Simulation summary

We ran r2SCAN on hexagonal intermetallic NbCoZn (space group No. 189) and found that its reflectance (450 nm) is 59 %, its reflectance (550 nm) is 60 %, its reflectance (633 nm) is 61 % and its reflectance (650 nm) is 61 %.
When tetragonal uranium iron phosphide (UFe2P2) (space group No. 139) is calculated with r2SCAN, the reflectance (450 nm) is 43 %, the reflectance (550 nm) is 50 %, the reflectance (633 nm) is 53 % and the reflectance (650 nm) is 54 %.
When monoclinic zirconium niobium carbide (ZrNb5C4) (space group No. 12) is calculated with r2SCAN, the reflectance (450 nm) is 45 %, the reflectance (550 nm) is 50 %, the reflectance (633 nm) is 52 % and the reflectance (650 nm) is 53 %.
We ran r2SCAN on IrAu2Zn8 (space group Immm) and found that its reflectance (450 nm) is 56 %, its reflectance (550 nm) is 56 %, its reflectance (633 nm) is 60 % and its reflectance (650 nm) is 64 %.
We ran r2SCAN on La3Ni4Ga4 (space group I-43m) and found that its reflectance (450 nm) is 50 %, its reflectance (550 nm) is 56 %, its reflectance (633 nm) is 56 % and its reflectance (650 nm) is 56 %.
We ran r2SCAN on orthorhombic intermetallic Sc3Ni3Al (space group No. 63) and found that its reflectance (450 nm) is 49 %, its reflectance (550 nm) is 49 %, its reflectance (633 nm) is 52 % and its reflectance (650 nm) is 53 %.
We ran r2SCAN on tetragonal intermetallic MnCuZn4 (space group No. 123) and found that its reflectance (450 nm) is 54 %, its reflectance (550 nm) is 59 %, its reflectance (633 nm) is 61 % and its reflectance (650 nm) is 61 %.
When tetragonal intermetallic YSc4Ru5 (space group No. 123) is calculated with r2SCAN, the reflectance (450 nm) is 38 %, the reflectance (550 nm) is 43 %, the reflectance (633 nm) is 35 % and the reflectance (650 nm) is 33 %.
When Zr4VNi4P4 (space group I4/m) is calculated with r2SCAN, the reflectance (450 nm) is 45 %, the reflectance (550 nm) is 43 %, the reflectance (633 nm) is 47 % and the reflectance (650 nm) is 49 %.
We ran r2SCAN on cubic lithium ruthenium palladium silicide (LiRuPdSi) (space group No. 216) and found that its reflectance (450 nm) is 45 %, its reflectance (550 nm) is 50 %, its reflectance (633 nm) is 53 % and its reflectance (650 nm) is 55 %.
When orthorhombic intermetallic Fe6CoIr (space group No. 65) is calculated with r2SCAN, the reflectance (450 nm) is 53 %, the reflectance (550 nm) is 54 %, the reflectance (633 nm) is 55 % and the reflectance (650 nm) is 56 %.
We ran r2SCAN on tetragonal intermetallic Sc5RhAu4 (space group No. 123) and found that its reflectance (450 nm) is 27 %, its reflectance (550 nm) is 32 %, its reflectance (633 nm) is 50 % and its reflectance (650 nm) is 53 %.
When monoclinic calcium gold germanide (Ca2AuGe2) (space group No. 12) is calculated with r2SCAN, the reflectance (450 nm) is 49 %, the reflectance (550 nm) is 44 %, the reflectance (633 nm) is 43 % and the reflectance (650 nm) is 43 %.
When hexagonal titanium rhodium germanide (TiRhGe) (space group No. 189) is calculated with r2SCAN, the reflectance (450 nm) is 54 %, the reflectance (550 nm) is 50 %, the reflectance (633 nm) is 52 % and the reflectance (650 nm) is 53 %.
When Sc2NbRu3 (space group Cmmm) is calculated with r2SCAN, the reflectance (450 nm) is 53 %, the reflectance (550 nm) is 54 %, the reflectance (633 nm) is 56 % and the reflectance (650 nm) is 56 %.
We ran r2SCAN on tetragonal intermetallic Ti2Fe3 (space group No. 139) and found that its reflectance (450 nm) is 50 %, its reflectance (550 nm) is 50 %, its reflectance (633 nm) is 52 % and its reflectance (650 nm) is 52 %.
When tetragonal intermetallic MnCuAu (space group No. 107) is calculated with r2SCAN, the reflectance (450 nm) is 43 %, the reflectance (550 nm) is 46 %, the reflectance (633 nm) is 45 % and the reflectance (650 nm) is 45 %.
When Zr3Mn2In3 (space group P-62m) is calculated with r2SCAN, the reflectance (450 nm) is 47 %, the reflectance (550 nm) is 49 %, the reflectance (633 nm) is 53 % and the reflectance (650 nm) is 55 %.
When orthorhombic intermetallic Y6Mg5Ga (space group No. 65) is calculated with r2SCAN, the reflectance (450 nm) is 53 %, the reflectance (550 nm) is 54 %, the reflectance (633 nm) is 55 % and the reflectance (650 nm) is 55 %.
When tetragonal intermetallic FeCu4Zn5 (space group No. 123) is calculated with r2SCAN, the reflectance (450 nm) is 50 %, the reflectance (550 nm) is 65 %, the reflectance (633 nm) is 72 % and the reflectance (650 nm) is 73 %.
When tetragonal intermetallic Ti2PtCu (space group No. 123) is calculated with r2SCAN, the reflectance (450 nm) is 48 %, the reflectance (550 nm) is 51 %, the reflectance (633 nm) is 57 % and the reflectance (650 nm) is 59 %.
When MnRh2Ir5 (space group I4/mmm) is calculated with r2SCAN, the reflectance (450 nm) is 71 %, the reflectance (550 nm) is 73 %, the reflectance (633 nm) is 75 % and the reflectance (650 nm) is 75 %.
When orthorhombic intermetallic Zr2AuAl (space group No. 47) is calculated with r2SCAN, the reflectance (450 nm) is 49 %, the reflectance (550 nm) is 52 %, the reflectance (633 nm) is 54 % and the reflectance (650 nm) is 54 %.
When tetragonal intermetallic Li4Pt2CdZn (space group No. 115) is calculated with r2SCAN, the reflectance (450 nm) is 58 %, the reflectance (550 nm) is 67 %, the reflectance (633 nm) is 73 % and the reflectance (650 nm) is 74 %.
We ran r2SCAN on tetragonal molybdenum phosphide (MoP) (space group No. 109) and found that its reflectance (450 nm) is 49 %, its reflectance (550 nm) is 49 %, its reflectance (633 nm) is 48 % and its reflectance (650 nm) is 47 %.
We ran r2SCAN on hexagonal intermetallic Ca3AgIn3Sn2 (space group No. 189) and found that its reflectance (450 nm) is 54 %, its reflectance (550 nm) is 61 %, its reflectance (633 nm) is 65 % and its reflectance (650 nm) is 65 %.
We ran r²SCAN+rVV10 on Ba8IrPt3 (space group R-3m) and found that its reflectance (450 nm) is 25 %, its reflectance (550 nm) is 36 %, its reflectance (633 nm) is 31 % and its reflectance (650 nm) is 32 %.
When tetragonal intermetallic YMgPt2 (space group No. 123) is calculated with r2SCAN, the reflectance (450 nm) is 51 %, the reflectance (550 nm) is 69 %, the reflectance (633 nm) is 77 % and the reflectance (650 nm) is 77 %.
We ran r2SCAN on orthorhombic palladium copper selenide (Pd6Cu5Se) (space group No. 71) and found that its reflectance (450 nm) is 54 %, its reflectance (550 nm) is 59 %, its reflectance (633 nm) is 62 % and its reflectance (650 nm) is 63 %.
When rhombohedral intermetallic Ta12W (space group No. 166) is calculated with r2SCAN, the reflectance (450 nm) is 56 %, the reflectance (550 nm) is 60 %, the reflectance (633 nm) is 62 % and the reflectance (650 nm) is 62 %.
We ran r2SCAN on orthorhombic zirconium tantalum carbide (ZrTaC) (space group No. 59) and found that its reflectance (450 nm) is 47 %, its reflectance (550 nm) is 52 %, its reflectance (633 nm) is 54 % and its reflectance (650 nm) is 53 %.
When orthorhombic Zr6C4Sb (space group No. 63) is calculated with r2SCAN, the reflectance (450 nm) is 44 %, the reflectance (550 nm) is 45 %, the reflectance (633 nm) is 43 % and the reflectance (650 nm) is 43 %.